{"compound": "In1 N1", "space_group": "F-43m", "system": "(110) slab, 10.6 Å thick layer", "method": "DFT-PBE", "remark": "doubtful: it includes the strain energy of another functional's geometry", "surface energy [J/m2]": 1.34}
{"compound": "HfZrCl8", "space_group": "P2", "method": "vdW-DF-C09", "remark": "doubtful: it includes the strain energy of another functional's geometry", "enthalpy of mixing ΔH_mix from the P2/c end members HfCl4 and ZrCl4 [meV/atom]": -0.173}
{"compound": "chalcopyrite CuBS2", "system": "Be on the B site, 1 of 8 replaced", "method": "DFT-PBEsol", "remark": "doubtful", "total spin moment m_s of the cell [μ_B]": 0.467, "largest single-site spin moment (m_max) [μ_B]": 0.031}
{"compound": "Hf1 N4 Nb1 Ti2", "space_group": "P-1", "system": "neutral Ti-on-Nb antisite, 32 atoms/cell", "method": "DFT-r2SCAN", "near-Fermi-level density of states (DOS, window half-width ≈ 0.4 eV) [states/eV per atom]": 0.396}
{"compound": "TiPtSi2", "space_group": "Pmn21", "system": "(100) surface, 4.0 Å film", "method": "DFT (LDA)", "near-Fermi-level density of states (DOS, window half-width ≈ 0.2 eV) [states/eV per atom]": 0.643}
{"compound": "As2 Nb1", "space_group": "C2/m", "method": "PET-OMat-S+D3(BJ) (machine-learned potential)", "E_form [eV atom⁻¹]": -0.52}
{"compound": "2H-PbI2", "space_group": "P-3m1", "system": "(0001) biaxial strain, ε_∥ = -0.75%", "lab value": "unstrained PbI2 (P-3m1): band gap 2.3 eV", "method": "HSE06@PBE", "calculated largest E_g near the Fermi energy [eV]": 2.793, "calculated electronic gap between occupied and empty levels [eV]": 2.793}
{"compound": "Be10HfZr", "space_group": "P6/mmm", "system": "neutral Be vacancy (site 3 of 3), 36-atom cell, from the pure elements", "method": "DFT-PBE", "ΔE_f [eV]": 2.50}
{"compound": "Ga2 S4 Zn1", "space_group": "R-3m", "system": "2D sheet, 1 monolayer", "method": "r2SCAN+D3(BJ)", "electron effective mass m* [m₀]": 0.21}
{"compound": "HfW2CrN2", "space_group": "P4mm", "system": "(110) surface, 8.6 Å film", "method": "DFT (LDA)", "remark": "doubtful", "average nearest-neighbor distance [Å]": 2.064, "film thickness measured between the outermost atomic centers [Å]": 6.851, "shortest nearest-neighbor distance [Å]": 1.909}
{"compound": "CdHg3I3Br5", "space_group": "Pmm2", "method": "PBE+D3(BJ)", "density [g/cc]": 5.767, "average nearest-neighbor distance [Å]": 2.706, "lattice parameter a [Å]": 4.309, "cell length b [Å]": 8.508, "cell length c [Å]": 11.74, "mean nearest-neighbour (NN) distance of iodine for a coordination number of 2 [Å]": 2.799}
{"compound": "NaCl-type CaSe", "system": "(110) slab, 4.2 Å thick layer", "method": "DFT-PBEsol", "surface energy [J/m2]": 0.73}
{"compound": "Mo1 Se1 Te1", "space_group": "R3m", "method": "PET-OMAD-S+D3(BJ) (machine-learned potential)", "remark": "without LO-TO splitting", "maximum zone-center phonon frequency (no LO-TO splitting) [cm⁻¹]": 326}
{"compound": "Al1 Ga2 In3 S3 Se3", "space_group": "Cm", "method": "PBE+D3(BJ)", "mean nearest-neighbour (NN) distance of gallium for a coordination number of 4 [Å]": 2.504, "mean nearest-neighbour (NN) distance of aluminum for a coordination number of 4 [Å]": 2.462}
{"compound": "Co1 Ni1 Pt1", "space_group": "Imm2", "method": "DFT-PBE", "V/N [Å^3/atom]": 12.6}
{"compound": "Ge4 Pb2 S7 Se1 Sn2", "space_group": "Cm", "method": "DFT (LDA)", "remark": "doubtful: it includes the strain energy of another functional's geometry", "enthalpy of mixing ΔH_mix from the Pm end members SnPbGe2Se4 and SnPbGe2S4 [meV/atom]": 7.967}
{"compound": "LiGa", "space_group": "Fd-3m", "system": "neutral Li vacancy, 32-atom cell", "method": "DFT-r2SCAN", "average outward breathing displacement of the defect's nearest neighbours [Å]": -0.183}
{"compound": "F2 Fe2 O8 S1 Te1", "space_group": "C2", "method": "DFT-PBE", "remark": "not the ground state", "largest single-site spin moment (m_max) [μ_B]": 4.209}
{"compound": "CsCl-type VFe", "system": "(110) slab, 10.2 Å thick layer", "method": "DFT-PBE", "remark": "doubtful", "work function Φ [eV]": 4.47}
{"compound": "Ga1 O6 Sc3", "space_group": "R-3", "system": "Pb on the Sc site (site 1 of 2), 1 of 12 replaced", "method": "DFT-r2SCAN", "ΔE_sub [eV]": 8.35}
{"compound": "CsCl-type CoSi", "space_group": "Pm-3m", "system": "(110) slab, 9.7 Å thick layer", "method": "DFT-PBEsol", "near-Fermi-level density of states (DOS, window half-width ≈ 0.2 eV) [states/eV per atom]": 0.647, "spin polarization near E_F [%]": -2.13, "largest single-site spin moment (m_max) [μ_B]": 0.503}
{"compound": "NaLiTaNbO6", "space_group": "R3", "system": "neutral Nb vacancy, 40-atom cell, from the pure elements", "method": "MACE-MPA-0 (machine-learned potential)", "ΔE_f [eV]": 14.64}
{"compound": "B1 Fe1 Nb1", "space_group": "P31m", "method": "DFT-PBEsol", "near-Fermi-level density of states (DOS, window half-width ≈ 0.4 eV) [states/eV per atom]": 0.623, "spin polarization near E_F [%]": 1.53, "largest single-site spin moment (m_max) [μ_B]": 0.055}
{"compound": "Pt1 S1 Se1", "space_group": "P-3m1", "system": "neutral H in an interstitial position, 24 atoms/cell", "method": "PBE+D3(BJ)", "near-Fermi-level density of states (DOS, window half-width ≈ 0.4 eV) [states/eV per atom]": 0.236}
{"compound": "Cs2CdS2O6", "space_group": "R-3m", "method": "HSE06@PBE", "calculated band-gap energy [eV]": 4.89}
{"compound": "Ti4C3N", "space_group": "Pm-3m", "method": "r2SCAN+rVV10", "V/N [Å^3/atom]": 9.9}
{"compound": "Al1 C3 Nb4", "space_group": "P63/mmc", "system": "Zn on the Al site, 16.7% Zn doping", "method": "DFT-PBE", "lattice parameter a [Å]": 3.141, "cell length c [Å]": 24.27, "average distance from the dopant site to its 12 nearest neighbors [Å]": 3.019, "ΔV_atom/V_atom [%]": -0.077}
{"compound": "zinc-blende CdO", "lab value": "CdO (cubic, Fm-3m): formation enthalpy -258.4 kJ/mol (298 K)", "method": "RPBE", "remark": "doubtful: it includes the strain energy of another functional's geometry", "E_form [eV atom⁻¹]": -0.88}
{"compound": "Ga1 In1 Se2", "space_group": "P63mc", "system": "2D sheet, 1 monolayer", "method": "optB88-vdW", "remark": "doubtful: it includes the strain energy of another functional's geometry", "E_form [eV atom⁻¹]": -0.45}
{"compound": "As1 Ga2 P1", "space_group": "P3m1", "system": "neutral As-on-P antisite (site 3 of 3), 36-atom cell, μ_i = μ_i(pure element)", "method": "SevenNet-0 (machine-learned potential)", "ΔE_f [eV]": 0.05}
{"compound": "rock-salt PbSe", "system": "(001) slab, 12.2 Å thick layer", "method": "DFT-PBEsol", "ionisation energy [eV]": 4.45}
{"compound": "Mo1 Ta1 W1", "space_group": "P3m1", "system": "(11-20) slab, 4.5 Å thick layer", "method": "DFT-PBE", "near-Fermi-level density of states (DOS, window half-width ≈ 0.2 eV) [states/eV per atom]": 1.224}